First-principles data

Task: estimate the DFT (r2SCAN) result for interstitial O in amorphous In-Ga-Zn-O with an In:Ga:Zn atomic ratio of 4:1:1 (charge 0, as a peroxide ion, with O bonded to In at 2.22 Å, In at 2.30 Å, In at 2.30 Å, and O bonded to In at 2.16 Å, In at 2.17 Å) (remark: a learned potential made the glass).
Answer: internuclear separation of the bonded O–O pair 1.473 Å, ω_max of the defect (harmonic, host fixed) 893 cm^-1 and average Bader charge of those O atoms -0.71 e

Q: What does RPBE//rev-vdW-DF2 give for the reaction Co(tmeda)Cl2(g) + 8 SiH2Cl2(g) → CoSi2(s) + tmeda(g) + 6 SiHCl3(g) + 5 H2(g) (tmeda: tetramethylethylenediamine) (remark: this method missed its lab check, putting depositions too far uphill)?
A: The electronic energy change of the reaction, ΔE is -2.21 eV, the Δ_rG at 200 °C, p_i = 1 bar for every gas is -3.62 eV, the Δ_rG at 300 °C, p_i = 1 bar for every gas is -3.86 eV and the Δ_rG at 400 °C, p_i = 1 bar for every gas is -4.11 eV.

Task: estimate the BEEF-vdW on rev-vdW-DF2 geometries result for an ordered monolayer of the alkyne C20H38 (R-C≡CH → RCC* + ½ H2, R = octadecyl) on bare (110)-oriented tungsten surface (4.72 molecules per square nanometre, with 1 in the computational cell) (remark: not checked against measurements).
Answer: ΔE_rxn per molecule (vs uncoated surface + gas, negative if favourable) -4.48 eV and φ (uncoated substrate) 5.07 eV

Task: estimate the PBEsol ΔSCF on r²SCAN+rVV10 geometries result for an Al atom (bonded to 3 O, and to O of the surface) of intact adsorbed Al(OMe)3 on (101) surface of α-cristobalite SiO2 with a single-silanol density of 4.9 nm⁻² (areal coverage of 0.61 per square nanometer) (remark: its lab check passed, but had no case like this; its calibration, in a metal, may not carry over).
Answer: Al 2p3/2 core ionization energy (relative to the vacuum level of the surface with no adsorbate, calibrated using one experimental peak) 79.50 eV